[r²SCAN] AlInPd2Ti2 in P-6m2: B0 = 136 GPa
[r2SCAN+rVV10 shifted to the HSE06 gap] CsFI2Pb in P4/mmm: calculated absorption edge offset above Eg = 0.02 eV, threshold energy for direct absorption of 10 per micrometer = 2.89 eV, linear absorption coefficient (direct transitions, 589 nm) = 0.00 per μm, ideal solar conversion efficiency of a 0.5 micron thick PV cell without phonon-assisted absorption = 17.6 %
[r²SCAN] Y5Si3 in I4/mcm: average net Bader charge per Y atom = 1.35 e, average net Bader charge per Si atom = -2.24 e
[r²SCAN] Ag4Se4Si in Cm: electron effective mass m* = 0.26 m_0
[r²SCAN] BaIr12B6 in R-3m: elastic shear modulus = 96.8 GPa, Young's modulus of elasticity = 260 GPa, negative ratio of transverse to axial strain = 0.34, crystal density = 16.7 g cm⁻³, modulus of hydrostatic compression = 275 GPa, A^U = 0.49
[r2SCAN+U] AgNiO8S2 in P-1: elastic modulus c24 = 1.5 GPa, elastic modulus c25 = 13.2 GPa, elastic modulus c26 = 3.8 GPa, elastic modulus c34 = 8.8 GPa, elastic modulus c35 = 23.3 GPa, elastic modulus c36 = 0.3 GPa
[r2SCAN+rVV10] La6IrPt2Br3 in C2/m: Pt 5d electron count per atom (filled states) = 8.8, DOS-weighted average of E − EF over occupied Pt 5d states = -4.03 eV, Br 4p electron count per atom (filled states) = 5.4, DOS-weighted average of E − EF over occupied Br 4p states = -5.92 eV
[r2SCAN+U+rVV10 shifted to the HSE06 gap] F3Ni in C2/m: threshold energy for direct absorption of 1 per micrometer = 3.13 eV, calculated absorption edge offset above Eg = 0.07 eV, threshold energy for direct absorption of 10 per micrometer = 3.97 eV, linear absorption coefficient (direct transitions, 589 nm) = 0.00 per μm, ideal solar conversion efficiency of a 0.5 micron thick PV cell without phonon-assisted absorption = 2.7 %
[r²SCAN] ThPt2Ge2 in P4/nmm: R at λ = 450 nm = 48 %, R at λ = 550 nm = 45 %, R at λ = 633 nm = 49 %, R at λ = 650 nm = 50 %
[r²SCAN] O2Sc2Te in P6_3/mmc: perceptual lightness L* = 61, a* (CIELAB colour) = 1, CIELAB b* (+ yellow, − blue) = -1, C* value in CIELAB color space = 2
[r²SCAN] AlHfRh in Pnma: perceptual lightness L* = 77, a* (CIELAB colour) = 2, CIELAB b* (+ yellow, − blue) = 2, C* value in CIELAB color space = 3
[r²SCAN] Mn3NiP2 in Pmc2_1: average volume per atom = 12.7 Å³/atom